Computed values

Mo1 Pt3 Si4 (Pnma, #62), N_i by DFT (r2SCAN) → E_bind (single N interstitial) -0.92 eV, ΔV_rel(N_i) 8.5 Å^3, change in total magnetic moment of the cell on adding one N atom 0.00 μB
orthorhombic IrSi, N_i by DFT (r2SCAN) → E_bind (single N interstitial) -1.61 eV, ΔV_rel(N_i) 10.6 Å^3, change in total magnetic moment of the cell on adding one N atom 0.00 μB
Gd2 O6 W1 (P212121, #19), N_i by DFT (r2SCAN) → E_bind (single N interstitial) -3.52 eV, ΔV_rel(N_i) 6.4 Å^3, change in total magnetic moment of the cell on adding one N atom 1 μB
Ag3 Pt7 (Amm2, #38), N_i by DFT (r2SCAN) → E_bind (single N interstitial) -1.50 eV, ΔV_rel(N_i) 11.4 Å^3, change in total magnetic moment of the cell on adding one N atom 0.00 μB
Ge2 Pt3 (Pnma, #62), N_i by DFT (r2SCAN) → E_bind (single N interstitial) -2.09 eV, ΔV_rel(N_i) 10.9 Å^3, change in total magnetic moment of the cell on adding one N atom 0.00 μB
Ba2 O18 Ru7 (P-1, #2), N_i by DFT (r2SCAN) (remark: may include the filling of a band) → E_bind (single N interstitial) -2.42 eV
Mn1 Pr1 Si2 (Cmcm, #63), N_i by DFT (r2SCAN) (remark: 4f moments left out) → E_bind (single N interstitial) -0.19 eV, ΔV_rel(N_i) 8.6 Å^3, change in total magnetic moment of the cell on adding one N atom 0.45 μB
B2 Nb3 (P4/mbm, #127), N_i by DFT-PBEsol → E_bind (single N interstitial) 0.32 eV, ΔV_rel(N_i) 7.8 Å^3, change in total magnetic moment of the cell on adding one N atom 0.00 μB
C2 Ga1 V3 (P63/mmc, #194), N_i by DFT (r2SCAN) → E_bind (single N interstitial) -0.56 eV, ΔV_rel(N_i) 5.7 Å^3, change in total magnetic moment of the cell on adding one N atom 0.00 μB
C2 Hf1 Mo1 (R3m, #160), N_i by DFT (r2SCAN) → E_bind (single N interstitial) -1.95 eV, ΔV_rel(N_i) 10.5 Å^3, change in total magnetic moment of the cell on adding one N atom 0.00 μB
Al6 Fe1 (Cmcm, #63), N_i by DFT (r2SCAN) → E_bind (single N interstitial) 1.37 eV, ΔV_rel(N_i) 8.3 Å^3, change in total magnetic moment of the cell on adding one N atom 0.00 μB
Al2 O4 Sr1 (P63, #173), N_i by DFT (r2SCAN) (remark: with one O atom pushed out of its site) → E_bind (single N interstitial) -4.03 eV, ΔV_rel(N_i) 4.3 Å^3
Mn3C2 (R-3c), interstitial N by DFT (r2SCAN) (remark: with one C atom pushed out of its site, with the framework broken) → E_bind (single N interstitial) -1.53 eV
Hg4 Mg1 Te5 (I-4m2, #119), N_i by r2SCAN+rVV10 → E_bind (single N interstitial) -2.51 eV, ΔV_rel(N_i) 3.1 Å^3, change in total magnetic moment of the cell on adding one N atom 1 μB
Cu3 Ga8 Pd1 (Pm-3m, #221), N_i by DFT (r2SCAN) → E_bind (single N interstitial) -1.51 eV, ΔV_rel(N_i) 12.0 Å^3, change in total magnetic moment of the cell on adding one N atom 0.00 μB
Ga1 In1 O2 (R-3m, #166), N_i by DFT (r2SCAN) → E_bind (single N interstitial) -3.22 eV, ΔV_rel(N_i) 10.5 Å^3, change in total magnetic moment of the cell on adding one N atom 1 μB
In2 Sc3 Te6 (C2/m, #12), N_i by r2SCAN+rVV10 → E_bind (single N interstitial) -0.39 eV, ΔV_rel(N_i) -5.4 Å^3, change in total magnetic moment of the cell on adding one N atom 0.00 μB
NiIr3Si2 (P-4m2), interstitial N by DFT (r2SCAN) → E_bind (single N interstitial) -1.59 eV, ΔV_rel(N_i) 9.4 Å^3, change in total magnetic moment of the cell on adding one N atom 0.00 μB
Al1 C3 Ti4 (P63/mmc, #194), N_i by DFT (r2SCAN) → E_bind (single N interstitial) 1.49 eV, ΔV_rel(N_i) 0.4 Å^3, change in total magnetic moment of the cell on adding one N atom 0.00 μB
Sn1 Te5 Y5 (C2/m, #12), N_i by r2SCAN+rVV10 → E_bind (single N interstitial) 0.54 eV, ΔV_rel(N_i) 18.6 Å^3, change in total magnetic moment of the cell on adding one N atom 0.00 μB
Sc4ZrN5 (Immm), interstitial N by DFT (r2SCAN) → E_bind (single N interstitial) -3.07 eV, ΔV_rel(N_i) 10.0 Å^3, change in total magnetic moment of the cell on adding one N atom 0.00 μB
Hf2Ti3N4 (P-3m1), interstitial N by revTPSS → E_bind (single N interstitial) 2.95 eV, ΔV_rel(N_i) 1.7 Å^3, change in total magnetic moment of the cell on adding one N atom 0.00 μB
Ag1 In3 P2 Te2 (P-4m2, #115), N_i by r2SCAN+rVV10 → E_bind (single N interstitial) -1.82 eV, ΔV_rel(N_i) 11.0 Å^3, change in total magnetic moment of the cell on adding one N atom 1 μB
Al1 In7 P8 (F-43m, #216), N_i by r2SCAN+rVV10 → E_bind (single N interstitial) -1.54 eV, ΔV_rel(N_i) 15.2 Å^3, change in total magnetic moment of the cell on adding one N atom 1 μB